DFT results

| compound | symmetry | case | theory | remark | result |
|---|---|---|---|---|---|
| monoclinic (P21/c) ZrO2 with Ba on 3.12% of the cation sites and compensating vacancies on 1.56% of the O sites | - | clamped to the polar phase's (111) plane at +1% biaxial strain, in its own lowest orientation, one quasi-random Zr31BaO63 cell | r²SCAN+rVV10 | - | effective coordination number of Ba 6.4; mean bond length of Ba 2.585 Å; effective coordination number of Zr 6.6; mean bond length of Zr 2.133 Å; effective coordination number of O 3.3; mean bond length of O 2.130 Å |
| InGaZnO4 | P2/m | P on O's site, Ga and Zn ordered in rows, charge 0, spin 1/2, on the O site with 2 Ga and 2 Zn at a mean 2.03 Å, about Cs symmetry, nucleus: P with 2 Ga at 2.21 Å and 2 Zn at 2.22 to 2.42 Å, part of the defect and with the most spin | DD-PBE0 on HSE06 geometries | this charge is never the stable one; the isotropic part lacks core polarization | isotropic ³¹P hyperfine coupling a 197 MHz; axial ³¹P hyperfine coupling b (A∥ = a + 2b) 235 MHz |
| an O vacancy near the interface of SiO2 on the polar faces of GaN | - | 1.2 Å into the amorphous SiO2 from interface 1, the Ga face, (0001), of GaN against SiO2, at a site bonded to 1 Ga + 1 Si | HSE06 hybrid DFT | one site in one model | net spin moment (charge state +2) 0.00 μB; shortest distance across the vacancy, Si-Ga (charge state +2) 4.61 Å |
| SiH2I2 on mono-H-terminated Si(100)-(2×1), both dimer atoms carrying one H each | - | molecular adsorption, coverage 0.85 nm⁻² | r²SCAN+rVV10 | not checked against measurements | adsorption energy (negative if bound) -0.37 eV |